DFT results

[B3LYP-D4/C-PCM] the third transition state in the aqueous cleavage of the Ga-O bond of Ga(OH)2(H2O)-OSi(OH)3 (a cluster model of a silicate of Ga) by H3PO4, 3 further explicit waters, etchant at 1 mol/L, a path on which the metal first binds the new group; at this point: H transfer: Ga-O distance (bond to the leaving group) = 2.000 Å, magnitude of the imaginary frequency = 699 cm-1